DFT results

Calculations on NaIrP (P4/nmm) with r2SCAN meta-GGA yield a theoretical density of 7.71 g/cm^3, a cohesive energy per atom of 4.44 eV/atom and a density of states at the Fermi energy of 0.54 per eV per atom.
Calculations on CsCu4Se4 (I4/m) with r2SCAN meta-GGA yield a theoretical density of 5.78 g/cm^3, an energy relative to the most stable decomposition products of 60 meV per atom, a cohesive energy per atom of 3.34 eV/atom and a density of states at the Fermi energy of 0.67 per eV per atom.
Calculations on LiYB4 (Cmmm) with r2SCAN meta-GGA yield a theoretical density of 3.77 g/cm^3, an energy relative to the most stable decomposition products of 99 meV per atom, a cohesive energy per atom of 5.53 eV/atom and a density of states at the Fermi energy of 0.29 per eV per atom.
Calculations on Ca2Y2ZnN4 (I4/mmm) with r2SCAN+rVV10 yield a theoretical density of 4.65 g/cm^3, an energy relative to the most stable decomposition products of 24 meV per atom and a cohesive energy per atom of 5.16 eV/atom.
With DFT (PBE), we obtain for Os2TaGa (Fm-3m) a theoretical density of 17.24 g/cm^3, a cohesive energy per atom of 7.18 eV/atom and a density of states at the Fermi energy of 0.05 per eV per atom.
Calculations on SmAu2Ge2 (I4/mmm) with r2SCAN meta-GGA yield a theoretical density of 11.38 g/cm^3 and a density of states at the Fermi energy of 0.25 per eV per atom.
Calculations on MnSbO4 (P2_1/c) with r2SCAN+U yield a theoretical density of 5.92 g/cm^3.
With r2SCAN+rVV10, we obtain for CsSbF6 (cesium hexafluoroantimonate) (R-3) a theoretical density of 4.47 g/cm^3, an energy relative to the most stable decomposition products of -98 meV per atom and a cohesive energy per atom of 3.95 eV/atom.
Calculations on ReSb2O5 (C2) with DFT (PBEsol) yield a theoretical density of 7.75 g/cm^3.
With r2SCAN+rVV10, we obtain for Li4PrZnSb3 (R3m) a theoretical density of 5.03 g/cm^3 and an energy relative to the most stable decomposition products of 30 meV per atom.
With r2SCAN meta-GGA, we obtain for Fe5CoB2 (C2/m) a theoretical density of 7.49 g/cm^3, an energy relative to the most stable decomposition products of 47 meV per atom, a cohesive energy per atom of 5.24 eV/atom and a density of states at the Fermi energy of 0.36 per eV per atom.
With r2SCAN meta-GGA, we obtain for KFe4O7 (P312) a theoretical density of 4.05 g/cm^3, an energy relative to the most stable decomposition products of -22 meV per atom, a cohesive energy per atom of 4.97 eV/atom and a density of states at the Fermi energy of 0.26 per eV per atom.
With r2SCAN meta-GGA, we obtain for BaSrScAlTe5 (Cmc2_1) a theoretical density of 5.10 g/cm^3, an energy relative to the most stable decomposition products of 28 meV per atom and a cohesive energy per atom of 4.03 eV/atom.
Calculations on SrCaCu2 (Amm2) with r2SCAN meta-GGA yield a theoretical density of 4.07 g/cm^3, an energy relative to the most stable decomposition products of 32 meV per atom, a cohesive energy per atom of 2.98 eV/atom and a density of states at the Fermi energy of 0.56 per eV per atom.
Calculations on ZnVCl4 (Pmc2_1) with r2SCAN+U yield a theoretical density of 2.95 g/cm^3 and an energy relative to the most stable decomposition products of 81 meV per atom.
With r2SCAN meta-GGA, we obtain for Lu4Os7Ge6 (Im-3m) a theoretical density of 14.58 g/cm^3, a cohesive energy per atom of 6.19 eV/atom and a density of states at the Fermi energy of 0.83 per eV per atom.
With r2SCAN meta-GGA, we obtain for Mn2Pt3(CN)6 (P-31m) a theoretical density of 5.83 g/cm^3, a cohesive energy per atom of 5.71 eV/atom and a density of states at the Fermi energy of 0.069 per eV per atom.
With DFT (PBE), we obtain for Pd2ZrSn (Fm-3m) a theoretical density of 9.61 g/cm^3, an energy relative to the most stable decomposition products of 29 meV per atom, a cohesive energy per atom of 4.92 eV/atom and a density of states at the Fermi energy of 0.44 per eV per atom.
With r2SCAN meta-GGA, we obtain for MnGa4P5 (I-4) a theoretical density of 3.99 g/cm^3, an energy relative to the most stable decomposition products of 106 meV per atom, a cohesive energy per atom of 3.58 eV/atom and a density of states at the Fermi energy of 0.22 per eV per atom.
With r2SCAN meta-GGA, we obtain for La2AgO4 (I4/mmm) a theoretical density of 7.00 g/cm^3, an energy relative to the most stable decomposition products of -8 meV per atom, a cohesive energy per atom of 5.89 eV/atom and a density of states at the Fermi energy of 0.08 per eV per atom.
With r2SCAN+U+rVV10, we obtain for CoIBr (P3m1) a theoretical density of 5.25 g/cm^3 and an energy relative to the most stable decomposition products of 24 meV per atom.
Calculations on Sc4Ta3N5 (P-3m1) with DFT (PBEsol) yield a theoretical density of 9.00 g/cm^3 and a density of states at the Fermi energy of 0.22 per eV per atom.
With r2SCAN+rVV10, we obtain for Y(OH)F2·H2O (Pnma) a theoretical density of 3.76 g/cm^3.
With r2SCAN+rVV10, we obtain for NaBaN (P-1) a theoretical density of 2.91 g/cm^3, an energy relative to the most stable decomposition products of 36 meV per atom, a cohesive energy per atom of 3.14 eV/atom and a density of states at the Fermi energy of 0.49 per eV per atom.
With r2SCAN+rVV10, we obtain for KBS2 (potassium metathioborate) (Immm) a theoretical density of 2.15 g/cm^3, an energy relative to the most stable decomposition products of 71 meV per atom and a cohesive energy per atom of 4.29 eV/atom.
Experimentally, HgTe (F-43m) has a density of 8.17 g/cm³ and a cohesive energy of 71.7 kcal/mol, or 1.55 eV per atom. Calculations on coloradoite (mercuric telluride) with r2SCAN meta-GGA yield a theoretical density of 7.68 g/cm^3, an energy relative to the most stable decomposition products of -200 meV per atom, a cohesive energy per atom of 1.57 eV/atom and a density of states at the Fermi energy of 0.01 per eV per atom.
Calculations on LiTi4MoAl4 (P4/m) with r2SCAN meta-GGA yield a theoretical density of 4.21 g/cm^3, a cohesive energy per atom of 4.28 eV/atom and a density of states at the Fermi energy of 0.44 per eV per atom.
Calculations on Ba2CrTcO6 (P6_3mc) with r2SCAN+U yield a theoretical density of 6.43 g/cm^3, an energy relative to the most stable decomposition products of 7 meV per atom and a density of states at the Fermi energy of 0.42 per eV per atom.
Calculations on Mn2NiIr (Pmmm) with r2SCAN meta-GGA yield a theoretical density of 11.67 g/cm^3, an energy relative to the most stable decomposition products of 24 meV per atom, a cohesive energy per atom of 4.92 eV/atom and a density of states at the Fermi energy of 0.80 per eV per atom.
Calculations on SrPtZn2 (R-3m) with r2SCAN meta-GGA yield a theoretical density of 8.55 g/cm^3, an energy relative to the most stable decomposition products of 73 meV per atom, a cohesive energy per atom of 3.16 eV/atom and a density of states at the Fermi energy of 0.50 per eV per atom.
Calculations on Ra11VO13 (P4/mmm) with r2SCAN+U yield a theoretical density of 8.49 g/cm^3, an energy relative to the most stable decomposition products of 40 meV per atom and a density of states at the Fermi energy of 0.03 per eV per atom.
With r2SCAN meta-GGA, we obtain for NaCoGeO4 (P-1) (non-spin-polarized) a theoretical density of 4.73 g/cm^3 and a cohesive energy per atom of 4.73 eV/atom.